Computed values

thermal ALD of Mo on Mo(111) from Mo(C6H6)2, then HCOOH, doses: 10 Pa for 2 s then 100 Pa for 10 s, with 5 s purges
functional: a mean-field microkinetic model on optB88-vdW//rev-vdW-DF2 (worse than guessing on published processes)
remark: this model missed its lab check; the model has no sink for the precursor's carbon, so any that stays limits growth; saturation is unsure, as dense layers rebuild the surface; self-limited growth, with solid MoO2 favoured
net Mo growth per cycle at 200 °C: 0.83 atoms/nm²